| formula | space group | case | method | remark | result |
|---|---|---|---|---|---|
| WN | Pm-3m | O at a vacancy trap on the N sublattice, N vacancy creation plus O insertion beside 4 W, chemical potentials set by O2 gas and pure nitrogen | PBEsol on rescaled r²SCAN geometries | not checked against measurements | heat of solution without zero-point correction -2.01 eV; energy of dissolution (r2SCAN ZPVE included) -1.98 eV |
| MoC | P-6m2 | substitutional W on the Mo site | r2SCAN meta-GGA | not checked against measurements | dissolution energy of W with elemental bulk W and Mo as reference states -0.03 eV |
| Ta4N3 | I4/mmm | substitutional Al on the Ta site, ordered-vacancy NaCl-type structure, most stable of the symmetry-inequivalent sites | PBEsol on r²SCAN geometries | not checked against measurements | dissolution energy of Al with elemental bulk Al and Ta as reference states 0.97 eV |
| Pd | Fm-3m | bound vacancy–bromine pair, Br coordination: 12 Pd, incl. E_f(vacancy), Br source: Br2 gas | r2SCAN meta-GGA | not checked against measurements; run without spin, though r2SCAN would give the crystal moments | heat of solution without zero-point correction 1.17 eV; heat of solution with zero-point correction 1.17 eV |
| Ta4N5 | I4/m | substitutional Pt on the N site, lowest-energy inequivalent site | RPBE on r²SCAN geometries | not checked against measurements | E_sol(Pt) vs. bulk Pt and N2 3.30 eV |
| Ni atom dissolved interstitially in amorphous MgSiO3 | - | charge state +2, EF at midgap, averaged over the lowest-energy site of each cell | DD-PBE0 on r²SCAN geometries | not checked against measurements; a learned potential made the glass; the glass settled further in some cells | insertion energy relative to an isolated Ni atom -3.35 eV |
| ZrN | Fm-3m | substitutional Ca on the Zr site, chemical potentials bounded by the elemental phases or spontaneous vacancy formation, competing compounds not considered | PBEsol on r²SCAN geometries | not checked against measurements | solution energy of Ca under Zr-rich conditions, relative to bulk Ca 0.60 eV; solution energy of Ca under N-rich conditions, relative to bulk Ca -2.37 eV |
| Zr atom dissolved interstitially in amorphous Pd80Si20 | - | seeded in the largest open-volume sites and relaxed, site-averaged | PBEsol on r²SCAN geometries | not checked against measurements; a learned potential made the glass | insertion energy relative to bulk Zr -1.51 eV |
| NbAl3 | I4/mmm | Cu on Nb's site, rich limits set by the pure elements or spontaneous vacancies, ignoring other compounds | optB86b-vdW on r²SCAN geometries | not checked against measurements | solution energy of Cu under Nb-rich conditions, relative to bulk Cu 2.23 eV; solution energy of Cu under Al-rich conditions, relative to bulk Cu 0.55 eV |
| Al atom dissolved interstitially in amorphous As2Se3 | - | charge state +3, EF at midgap, averaged over the lowest-energy site of each cell | r²SCAN+rVV10 on r²SCAN geometries | not checked against measurements; a learned potential made the glass; the guest binds to a flaw of the glass in some cells | insertion energy relative to bulk Al -0.22 eV; insertion energy relative to an isolated Al atom -3.96 eV |
| Ta2C | P-3m1 | In on C's site | r2SCAN meta-GGA | not checked against measurements | dissolution energy of In with bulk In and diamond as reference states 9.97 eV |
| TiC | Fm-3m | I at a vacancy trap on the C sublattice, I coordination: 6 Ti + 12 C, vacancy E_f included, I ref.: HI with H2 evolved, C ref.: pure element | RPBE on rescaled r²SCAN geometries | not checked against measurements; the small cell strains the trapped impurity, raising its energy | heat of solution without zero-point correction 6.65 eV; energy of dissolution (r2SCAN ZPVE included) 6.68 eV |
| Al2Pt | Fm-3m | P in an interstitial position, energetically preferred kick-out site, P on the Pt site with the Pt atom pushed off-lattice, P coordinated by 8 Al, P2 molecule as P source | r2SCAN meta-GGA | not checked against measurements; the lowest interstitial has a host atom off its site, which may take a high barrier to reach; in the undisturbed crystal it would dissolve less, bind to vacancies much more strongly and perhaps move faster | heat of solution without zero-point correction -0.91 eV; heat of solution with zero-point correction -0.89 eV |
| NiAl | Pm-3m | V on Al's site, rich limits set by the pure elements or spontaneous vacancies, ignoring other compounds | r2SCAN meta-GGA | not checked against measurements | solution energy of V under Ni-rich conditions, relative to bulk V -0.04 eV; solution energy of V under Al-rich conditions, relative to bulk V 1.01 eV |
| TiSi | Pnma | substitutional Pd on the Si site, chemical potentials bounded by the elemental phases or spontaneous vacancy formation, competing compounds not considered | PBEsol on r²SCAN geometries | not checked against measurements | solution energy of Pd under Ti-rich conditions, relative to bulk Pd -0.42 eV; solution energy of Pd under Si-rich conditions, relative to bulk Pd 1.29 eV |
| an extra Ga atom in densified amorphous SiO2 | - | charge +3, Fermi level at mid-gap, mean over cells' lowest sites | DD-PBE0 on r²SCAN geometries | not checked against measurements; the glass is a bond-switching model | insertion energy relative to an isolated Ga atom 1.30 eV |
| W2C | P-31m | Os on C's site, the lowest of the inequivalent sites | PBEsol on r²SCAN geometries | not checked against measurements | dissolution energy of Os with bulk Os and diamond as reference states 5.39 eV |
| TaB2 | P6/mmm | Ga on Ta's site | PBEsol on r²SCAN geometries | not checked against measurements | dissolution energy of Ga with elemental bulk Ga and Ta as reference states 4.11 eV |
| extra Mg atom in amorphous SiOₓ with x = 1.75 | - | charge state +1, EF at midgap, averaged over the lowest-energy site of each cell | DD-PBE0 on r²SCAN geometries | not checked against measurements; the glass is a bond-switching model | insertion energy relative to an isolated Mg atom -0.15 eV |
| MoSi2 | I4/mmm | substitutional La on the Mo site | optB86b-vdW on r²SCAN geometries | not checked against measurements; may not be converged with the cell's size | dissolution energy of La with elemental bulk La and Mo as reference states 6.27 eV |
| V2N | P-31m | substitutional Ca on the vanadium site, chemical potentials bounded by the elemental phases or spontaneous vacancy formation, competing compounds not considered | r2SCAN meta-GGA | not checked against measurements | solution energy of Ca under V-rich conditions, relative to bulk Ca 3.18 eV; solution energy of Ca under N-rich conditions, relative to bulk Ca 1.53 eV |
| Nb2N | P-31m | Pt on Nb's site, rich limits set by the pure elements or spontaneous vacancies, ignoring other compounds | optB86b-vdW on r²SCAN geometries | not checked against measurements | solution energy of Pt under Nb-rich conditions, relative to bulk Pt 2.39 eV; solution energy of Pt under N-rich conditions, relative to bulk Pt 0.82 eV |
| NbB2 | P6/mmm | substitutional Ag on the B site | r2SCAN meta-GGA | not checked against measurements; the ideal crystal is unstable in this method | dissolution energy of Ag with elemental bulk Ag and B as reference states 4.82 eV |
| amorphous ZnSnO3 | - | one H2O molecule, at one cell's lowest site, centred 1.4 Å from the nearest atom of the undisturbed glass, closest contact H to O 1.35 Å | rev-vdW-DF2 on r²SCAN+rVV10 geometries | not checked against measurements; a learned potential made the glass; bonds of the glass change; for the intact gas, which may also react with the glass; the energy may include a settling of the glass | energy of solution from the gas phase (negative if energetically favourable) -0.17 eV |
| RhSi | Pnma | P in an interstitial position, ground-state site, P source: PH3, by-product: H2 | PBEsol on rescaled r²SCAN geometries | not checked against measurements; the lowest interstitial has a host atom off its site, which may take a high barrier to reach; in the undisturbed crystal it would dissolve less, bind to vacancies more strongly and perhaps move faster | heat of solution without zero-point correction 2.61 eV; energy of dissolution (r2SCAN ZPVE included) 2.44 eV |
| IrSi | Pnma | substitutional Pd on the Si site | optB86b-vdW on r²SCAN geometries | not checked against measurements | dissolution energy of Pd with elemental bulk Pd and Si as reference states 2.87 eV |
| TiB2 | P6/mmm | Cl in an interstitial position, most stable position, Cl coordination: 1 B + 3 Ti, Cl source: Cl2(g) | RPBE on rescaled r²SCAN geometries | not checked against measurements | heat of solution without zero-point correction 11.83 eV; energy of dissolution (r2SCAN ZPVE included) 11.91 eV |
| an extra Ru atom in amorphous TeO2 | - | charge -1, Fermi level at mid-gap, mean over cells' lowest sites | HSE06 on r²SCAN geometries | not checked against measurements; a learned potential made the glass | insertion energy relative to an isolated Ru atom -3.53 eV |
| Os | P6_3/mmc | Mn on a lattice site | r2SCAN meta-GGA | not checked against measurements | heat of solution of Mn from bulk manganese 0.03 eV |
| Sn atom dissolved interstitially in amorphous HfO2 | - | charge state +4, EF at midgap, averaged over the lowest-energy site of each cell | DD-PBE0 on r²SCAN geometries | not checked against measurements; a learned potential made the glass | insertion energy relative to an isolated Sn atom -1.50 eV |
| Ga atom dissolved interstitially in amorphous Ta2O5 | - | charge state +1, EF at midgap, averaged over the lowest-energy site of each cell | DD-PBE0 on r²SCAN geometries | not checked against measurements; a learned potential made the glass | insertion energy relative to an isolated Ga atom -3.23 eV |
| CoSi2 | Fm-3m | substitutional Ga on the Si site, chemical potentials bounded by the elemental phases or spontaneous vacancy formation, competing compounds not considered | PBEsol on r²SCAN geometries | not checked against measurements | solution energy of Ga under Co-rich conditions, relative to bulk Ga -0.03 eV; solution energy of Ga under Si-rich conditions, relative to bulk Ga 0.84 eV |